Calculated properties

crystal	space group	functional	volume [Å³/atom]
yttrium aluminum silicide (Y3Al2Si2)	Immm, no. 71	DFT-r2SCAN	22